First-principles data

With HSE06, we obtain for CuHg₂GaSe₄ [I4̄] (under +2.25% shear between [110] and [001]) a theoretical energy gap of 0.4 eV. With GFN1-xTB (tight binding), we obtain for Si₃C [P3m1] (P = 20 GPa) a theoretical energy gap of 0.0 eV. Calculations on VRh₂Pt [P4/mmm] with LAK yield a theoretical energy gap of 0.0 eV. With r²SCAN+rVV10, we obtain for Ag₂In₄Ni₂Bi₃Sb [C2] a theoretical energy gap of 0.0 eV. Calculations on Ca₂LaC₂ [R3̄m] (cell parameters taken from Ca₂LaN₂) with HSE12 yield a theoretical energy gap of 0.0 eV. Calculations on hexagonal Li3P [P63/mmc] with GW (G0W0@PBEsol) yield a theoretical energy gap of 1.5 eV. Calculations on WNbC₂ [Pmm2] with optB86b-vdW yield a theoretical energy gap of 0.0 eV. Calculations on CaLaCu₄ [Imm2] with HSE06 yield a theoretical energy gap of 0.0 eV. With r2SCAN, we obtain for akimotoite (MgSiO3) [R-3] (+0.75% uniaxial strain along [1-100]) a theoretical energy gap of 7.0 eV. When unstrained MgSiO3 (enstatite, Pbca) is measured, the band gap is 8.8 eV (300 K, normal-incidence specular reflectance). Calculations on Li3PSe4 [I-42m] with HSE06 yield a theoretical energy gap of 3.0 eV. With HSE06, we obtain for MgHgZn2Se4 [P-4m2] (-4.5% biaxial strain in the (001) plane, other dimensions held) a theoretical energy gap of 1.9 eV. With DSH, we obtain for GaAlInBP₄ [Pm] a theoretical energy gap of 1.3 eV. Calculations on LaRu [Pm-3m] (on the lattice of YRu) with HSE06 yield a theoretical energy gap of 0.0 eV. With HSE06, we obtain for BAl₃AsSb₃ [R3m] a theoretical energy gap of 0.4 eV. With HSE06, we obtain for NaAuBaTe₂ [P2/c] a theoretical energy gap of 2.5 eV. With HSE06, we obtain for aluminum thiophosphate (AlPS₄) [I4̄] (+1.5% (001) biaxial strain) a theoretical energy gap of 3.6 eV. With HSE06, we obtain for ZrS2 [R-3m] a theoretical energy gap of 1.6 eV. As measured, ZrS2 (C6, P-3m1) has a band gap of 1.68 eV (indirect). Calculations on rock salt titanium carbide (+1% axial strain in the [111] direction) with PBEsol yield a theoretical energy gap of 0.0 eV. Calculations on InMnGaF₆ [P312] with evGW0@r²SCAN yield a theoretical energy gap of 6.8 eV. With GW (G0W0@HSE06), we obtain for NbIrSi [F4̄3m] (cell parameters taken from NbIrGe) a theoretical energy gap of 1.0 eV. With PBEsol, we obtain for ScAgSe₂ [C2/m] a theoretical energy gap of 1.0 eV. Calculations on CdZn2O3 [P63mc] with HSE06 yield a theoretical energy gap of 1.7 eV. With LDA, we obtain for IrCu2Zn [I4/mmm] a theoretical energy gap of 0.0 eV. Calculations on MoCu [P6₃/mmc] with HSE06 yield a theoretical energy gap of 0.0 eV.